DFT results

[r²SCAN] tetragonal MgPd8 (I4/mmm, no. 139), (100) slab, 12.4-Å-thick slab: surface energy σ = 1.83 J/m²
[PBEsol+SOC] orthorhombic Fe4PdNi5 (Pmmm, no. 47), (110) slab, 4.1-Å-thick slab: surface energy σ = 2.25 J/m²
[r²SCAN] monoclinic Hf2TiCrC4 (C2/m, no. 12), (010) slab, 7.8-Å-thick slab (remark: doubtful): surface energy σ = 3.29 J/m²
[MACE-MPA-0 (machine-learned potential)] orthorhombic HfZr2TiN2 (Amm2, no. 38), (010) slab, 11.4-Å-thick slab: surface energy σ = 1.99 J/m²